When substitutional iron (Fe_Ga) near the interface in an amorphous SiO2-on-InGaZnO4 stack, both layers amorphous (in the amorphous InGaZnO4, 2.6 Å away from interface 1) is calculated with HISS (remark: one site in one model; the glass itself may hold the carrier), the (+2/+1) charge transition level above the VBM of amorphous InGaZnO4 is 0.36 eV and the (+1/0) charge transition level above the VBM of amorphous InGaZnO4 is 0.82 eV. We ran r²SCAN on N on O's site with added H near the interface of amorphous Al2O3 on amorphous InGaZnO4 (0.6 Å into the amorphous InGaZnO4 from interface 2) (remark: one site in one model; a metastable level in HSE06; the glass itself may hold the carrier; the passivant doesn't stay bonded at the defect; the same calculation in HSE06 missed its lab check) and found that its (+2/+1) charge transition level above the VBM of amorphous InGaZnO4 is 0.81 eV and its (+1/0) charge transition level above the VBM of amorphous InGaZnO4 is 0.13 eV.